First-principles data

BiNbP2I2 (P2/m) was studied in PBE+D3(BJ), where its calculated VBM–CBM gap equals 0.0 eV.
Within DFT-PBE, hexagonal ZnS (zinc sulfide) (P6_3mc) (+1.12% shear strain between [1-100] and [0001]) is found to have a calculated VBM–CBM gap of 2.0 eV. Measurements on unstrained ZnS (phase not stated) find a band gap of 3.66 eV (300 K, direct).
Within r²SCAN+rVV10, monoclinic niobium selenide (Nb2Se5) (C2/m) is found to have a calculated VBM–CBM gap of 0.0 eV.
Within PET-MAD-S 1.6 (machine-learned potential), Sc2InGaSe6 (P-3m1) is found to have a ΔEf of -1.0 eV atom⁻¹.